{"compound": "In2Al3P2Sb3", "space_group": "R3m", "method": "PET-OMat-S (machine-learned potential)", "E_f [eV/atom]": -0.18}
{"compound": "Cd₂HgSe₃", "space_group": "Cm, #8", "method": "r²SCAN+rVV10", "cell volume per atom [Å3/atom]": 28.6}